We ran r2SCAN on Ag$_2$AuCsS$_2$ (space group #15) (using the RbAg$_2$AuS$_2$ cell parameters) and found that its mean nearest-neighbour distance is 2.557 Å and its mean Cs-site bond distance (CN = 18) is 3.926 Å.
We ran PBEsol on B$_{12}$Pu (space group #225) (ε = +3% along [001], all other strain components zero) and found that its mean nearest-neighbour distance is 1.796 Å, its shortest center-to-vertex distance in the B coordination polyhedron is 1.713 Å and its longest B–neighbour distance in the first coordination sphere is 1.796 Å.
When HgPb$_2$S$_4$Sn (space group #10) (using the Pb$_2$SnHgSe$_4$ cell parameters) is calculated with r2SCAN, the mean nearest-neighbour distance is 2.968 Å and the mean S-site bond distance (CN = 6) is 3.016 Å.
When O$_7$PRh$_3$ (space group #160) (using the Co$_3$PO$_7$ cell parameters) is calculated with PBEsol, the mean nearest-neighbour distance is 1.713 Å and the mean Rh-site bond distance (CN = 5) is 1.914 Å.
We ran r2SCAN on Ni$_2$Ti$_2$Zn$_3$ (space group #12) (using the Hf$_2$Ni$_2$Zn$_3$ cell parameters) and found that its mean nearest-neighbour distance is 2.457 Å and its mean Ti-site bond distance (CN = 12) is 2.848 Å.
When GaTi$_2$ (space group #63) (+3% [001]/[100] shear strain) is calculated with r2SCAN, the mean nearest-neighbour distance is 2.718 Å, the shortest center-to-vertex distance in the Ti coordination polyhedron is 2.705 Å and the longest Ti–neighbour distance in the first coordination sphere is 3.034 Å.
When CaY$_3$Zn$_8$ (space group #160) (using the CaY$_3$Al$_8$ cell parameters) is calculated with r2SCAN, the mean nearest-neighbour distance is 2.924 Å and the mean Zn-site bond distance (CN = 6) is 2.785 Å.
When At$_3$P (space group #148) (using the AsAt$_3$ cell parameters) is calculated with rev-vdW-DF2, the mean nearest-neighbour distance is 2.725 Å and the mean P-site bond distance (CN = 6) is 2.959 Å.
When Cd$_3$SSe$_3$Sn (space group #8) (using the Pb$_3$SnSSe$_3$ cell parameters) is calculated with PBEsol, the mean nearest-neighbour distance is 2.647 Å and the mean Cd-site bond distance (CN = 6) is 2.977 Å.
When CuIn$_3$La$_3$Pt$_2$ (space group #189) (+1.5% [0001]/[1$\bar{1}$00] shear strain) is calculated with r2SCAN, the mean nearest-neighbour distance is 2.922 Å, the shortest center-to-vertex distance in the In coordination polyhedron is 2.750 Å and the longest In–neighbour distance in the first coordination sphere is 3.515 Å.
We ran r2SCAN on La2Y3PdPt (space group P-1) (+1.5% biaxial strain in the (001) plane, other dimensions held) and found that its mean nearest-neighbour distance is 2.937 Å, its shortest center-to-vertex distance in the Y coordination polyhedron is 2.859 Å and its longest Y–neighbour distance in the first coordination sphere is 3.039 Å.
We ran PBEsol on La3Pd2 (space group I4/mmm) (on the lattice of La3Cu2) and found that its mean nearest-neighbour distance is 3.068 Å and its mean Pd-site bond distance (CN = 8) is 3.108 Å.
We ran r2SCAN on HfZrCuNiSn4 (space group Pmm2) (on the lattice of HfZrCuAgSn4) and found that its mean nearest-neighbour distance is 2.792 Å and its mean Ni-site bond distance (CN = 12) is 2.891 Å.
We ran r2SCAN on CoIrO$_8$Sb$_2$ (space group #2) (+1.5% equibiaxial strain in (010), other strain components zero) and found that its mean nearest-neighbour distance is 1.929 Å, its shortest center-to-vertex distance in the O coordination polyhedron is 1.863 Å and its longest O–neighbour distance in the first coordination sphere is 2.123 Å.
We ran r2SCAN on ordered K$_{0.5}$Li$_{0.5}$Sn$_2$Br$_5$ (space group #97) (using the KLiSn$_4$I$_{10}$ cell parameters) and found that its mean nearest-neighbour distance is 2.866 Å and its mean first-shell distance ⟨R⟩ for the Br site is 3.025 Å.
We ran PBEsol on As$_2$CaCo$_2$ (space group #139) (using the YCo$_2$As$_2$ cell parameters) and found that its mean nearest-neighbour distance is 2.444 Å and its mean Ca-site bond distance (CN = 16) is 3.116 Å.
We ran r2SCAN on Co3Ni3Ge2Si4 (space group Pm) (+1.12% shear strain between [100] and [010]) and found that its mean nearest-neighbour distance is 2.310 Å, its shortest center-to-vertex distance in the Ni coordination polyhedron is 2.307 Å and its longest Ni–neighbour distance in the first coordination sphere is 2.978 Å.
We ran HSE06 on ordered Mg$_{0.5}$Cd$_{0.25}$Zn$_{0.25}$S (space group #156) (+2.4% equibiaxial strain in (0001), other strain components zero) and found that its mean nearest-neighbour distance is 2.459 Å, its shortest center-to-vertex distance in the Zn coordination polyhedron is 2.372 Å and its longest Zn–neighbour distance in the first coordination sphere is 2.470 Å.
We ran PBEsol on Au$_3$Co$_3$Fe (space group #8) (ε = +3% along [100], all other strain components zero) and found that its mean nearest-neighbour distance is 2.518 Å, its shortest center-to-vertex distance in the Au coordination polyhedron is 2.643 Å and its longest Au–neighbour distance in the first coordination sphere is 2.946 Å.
When CaO$_8$Sb$_2$Sn (space group #12) (using the CaSnAs$_2$O$_8$ cell parameters) is calculated with r2SCAN, the mean nearest-neighbour distance is 1.922 Å and the mean Sb-site bond distance (CN = 4) is 1.876 Å.
When CuLaSe (space group #129) (using the LaAuSe cell parameters) is calculated with r2SCAN, the mean nearest-neighbour distance is 3.053 Å and the mean Cu-site bond distance (CN = 10) is 3.412 Å.
We ran PBEsol on Ca$_2$CdCo$_3$ (space group #166) (two-up, one-down spin sequence) and found that its mean nearest-neighbour distance is 2.718 Å.
When Cd3Al2O6 (space group R3m) (on the lattice of Mg3Al2O6) is calculated with r2SCAN, the mean nearest-neighbour distance is 1.887 Å and the mean Cd-site bond distance (CN = 4) is 2.003 Å.
When MnRh2Cd4 (space group P4/mmm) (on the lattice of MnRh2Ga4) is calculated with r2SCAN, the mean nearest-neighbour distance is 2.553 Å and the mean Cd-site bond distance (CN = 12) is 2.780 Å.